Calculated properties

According to DFT (r2SCAN), Ca6Ag5Ga (space group Cmmm) has an ε2^inter(3 eV) of 5.1 and an ε2^inter(5 eV) of 3.5.
At the DFT (r2SCAN) level, Zr6Ga2B (space group P-62m) shows an ε2^inter(3 eV) of 14 and an ε2^inter(5 eV) of 10.
According to DFT (r2SCAN), PrFeGe3 (space group I4mm) has an ε2^inter(3 eV) of 18 and an ε2^inter(5 eV) of 12.
According to DFT (r2SCAN), Ga3AgBa2Ge4 (space group P-4m2) has an ε2^inter(3 eV) of 19 and an ε2^inter(5 eV) of 6.6.
At the DFT (r2SCAN) level, Ti2Nb5Mo4 (space group C2/m) shows an ε2^inter(0.5 eV) of 132, an ε2^inter(0.75 eV) of 63, an ε2^inter(1 eV) of 39, an ε2^inter(1.25 eV) of 32, an ε2^inter(1.5 eV) of 30 and an ε2^inter(2 eV) of 26.
According to DFT (r2SCAN), InAu2Sb (space group Amm2) has an ε2^inter(3 eV) of 11 and an ε2^inter(5 eV) of 4.4.
At the DFT (r2SCAN) level, Ag4EuSb2 (space group R-3m) shows an ε2^inter(3 eV) of 14 and an ε2^inter(5 eV) of 6.6.
At the DFT (r2SCAN) level, Al4Y (space group Imma) shows an ε2^inter(0.5 eV) of 83, an ε2^inter(0.75 eV) of 61, an ε2^inter(1 eV) of 51, an ε2^inter(1.25 eV) of 45, an ε2^inter(1.5 eV) of 43 and an ε2^inter(2 eV) of 37.